Computed values

Within GGA-PBEsol, the (100) facet of chromium boride Cr3B4 (#71) (4.3 Å film) (remark: doubtful) is found to have a work function of 4.89 eV. Experimentally, Cr3B4 (Immm) has a work function of 3.14 eV (298 K).
the 4H-germanium(0001) surface (19.7 Å film, hydrogen-capped) was studied in GGA-PBE, where its work function equals 4.31 eV.